DFT results

Calculations on tetragonal Ta-Pd compound Ta4Pd (space group #139) with DFT-HSE06 yield an electronic density of states near the Fermi level (within about 0.2 eV) of 0.730 states/eV per atom.